First-principles data

Q: What does r2SCAN give for Sr4As2O (I4/mmm)?
A: The ΔH_f is -1.87 eV atom⁻¹.

Q: What does PBEsol give for TiMo3N4 (P-6m2)?
A: The ΔH_f is -0.92 eV atom⁻¹.

Experimentally, PbFCl (P4/nmm) has a formation enthalpy of -1.847 eV/atom (298 K).
Task: estimate the MS2 result for matlockite PbFCl (P4/nmm) (remark: doubtful: it includes the strain energy of another functional's geometry).
Answer: ΔH_f -1.73 eV atom⁻¹

Task: estimate the r2SCAN result for PtPdSi (F-43m).
Answer: ΔH_f -0.72 eV atom⁻¹

Q: What does PBE+D3(BJ) give for ordered Zr0.5Hf0.5O2 (P-3m1)?
A: The ΔH_f is -3.25 eV atom⁻¹.

Q: What does PBE give for HfTiMn3Fe (P63/mmc)?
A: The ΔH_f is -0.24 eV atom⁻¹.

Q: What does LDA give for YAl3O6 (R3) (remark: doubtful: it includes the strain energy of another functional's geometry)?
A: The ΔH_f is -3.45 eV atom⁻¹.

Task: estimate the PET-MAD-S 1.6 (machine-learned potential) result for ordered Hf0.5Ti0.5Ge0.5Si1.5 (C2).
Answer: ΔH_f -0.45 eV atom⁻¹

Task: estimate the PBEsol result for yttrium gallium oxide (YGaO3) (C2/m) (remark: doubtful: it includes the strain energy of another functional's geometry).
Answer: ΔH_f -2.77 eV atom⁻¹

As measured, Y2O3 (Ia-3) has a formation enthalpy of -1906.7 kJ/mol.
Q: What does MACE-MPA-0 (machine-learned potential) give for A-type yttria?
A: The ΔH_f is -3.64 eV atom⁻¹.

Task: estimate the LDA result for Fe3Co (R-3m).
Answer: ΔH_f 0.03 eV atom⁻¹

Task: estimate the LDA result for PbMgSSe (P3m1).
Answer: ΔH_f -0.82 eV atom⁻¹

Q: What does SevenNet-l3i5 (machine-learned potential) give for Ta2WCo9 intermetallic (P-3m1)?
A: The ΔH_f is -0.22 eV atom⁻¹.

Q: What does PBEsol give for sodium silver niobium telluride (NaAg2NbTe4) (I-42m)?
A: The ΔH_f is -0.18 eV atom⁻¹.

When NaV6O15 (C2/m) is measured, the formation enthalpy is -1200 kcal/mol (298 K).
Task: estimate the PBE+U result for NaV6O15 (Cm).
Answer: ΔH_f -2.33 eV atom⁻¹

Task: estimate the r2SCAN result for Li4MoRu3P4 (Amm2) (remark: doubtful: it includes the strain energy of another functional's geometry).
Answer: ΔH_f -0.66 eV atom⁻¹

Q: What does PET-MAD-S 1.6+D3(BJ) (machine-learned potential) give for Sn4Se5S3 (Cm) (Cm order with 58% unlike pairs)?
A: The ΔH_f is -0.49 eV atom⁻¹.

Q: What does LDA give for ordered Ge0.25Sn0.75S0.75Se1.25 (P3m1) (remark: doubtful: it includes the strain energy of another functional's geometry)?
A: The ΔH_f is -0.30 eV atom⁻¹.

Task: estimate the LDA result for magnesium cadmium tungsten telluride (Mg2CdWTe6) (Fm-3m) (remark: doubtful: it includes the strain energy of another functional's geometry).
Answer: ΔH_f 0.41 eV atom⁻¹

Task: estimate the optB88-vdW result for Zr4Al2CO (P-31m) (remark: doubtful: it includes the strain energy of another functional's geometry).
Answer: ΔH_f -1.22 eV atom⁻¹

Task: estimate the LDA result for Sc3In2N5 (I4/mmm) (remark: doubtful: it includes the strain energy of another functional's geometry).
Answer: ΔH_f -1.54 eV atom⁻¹

Task: estimate the SevenNet-l3i5 (machine-learned potential) result for ordered WS1.5Se0.5 (P-3m1) (P-3m1 order with 20% unlike pairs) (remark: doubtful: it includes the strain energy of another functional's geometry).
Answer: ΔH_f -0.75 eV atom⁻¹

Task: estimate the PBE result for Sc2HfO5 (Cmc21).
Answer: ΔH_f -3.62 eV atom⁻¹

Task: estimate the MACE-MPA-0 (machine-learned potential) result for titanium tungsten silicide (TiWSi4) (Amm2) (remark: doubtful: it relaxed to a cell whose proportions differ from the given one's by over 8%).
Answer: ΔH_f -0.29 eV atom⁻¹

Q: What does SevenNet-0+D3(BJ) (machine-learned potential) give for AsSb3Se3Te3 (R3m)?
A: The ΔH_f is -0.17 eV atom⁻¹.

In the lab, TiP (hexagonal, P63/mmc) shows a formation enthalpy of -283 kJ/mol (298 K).
Task: estimate the MACE-MPA-0 (machine-learned potential) result for TiP (P-6m2).
Answer: ΔH_f -1.08 eV atom⁻¹

Task: estimate the PBE result for PbSiC2 (P3m1).
Answer: ΔH_f 0.84 eV atom⁻¹

Task: estimate the optB88-vdW result for In6TeSSe4 (Cm) (remark: doubtful: it includes the strain energy of another functional's geometry).
Answer: ΔH_f -0.48 eV atom⁻¹

Q: What does MACE-MPA-0 (machine-learned potential) give for niobium sulfide (Nb2S5) (C2)?
A: The ΔH_f is -0.66 eV atom⁻¹.

Task: estimate the r2SCAN result for Ti2TaVS8 (Cmm2) (remark: doubtful: it includes the strain energy of another functional's geometry).
Answer: ΔH_f -1.19 eV atom⁻¹

Q: What does PBEsol give for PbZnSSe (P3m1)?
A: The ΔH_f is -0.47 eV atom⁻¹.

Task: estimate the MACE-MPA-0 (machine-learned potential) result for zinc cadmium tantalum oxide (ZnCdTa2O7) (Imma).
Answer: ΔH_f -2.38 eV atom⁻¹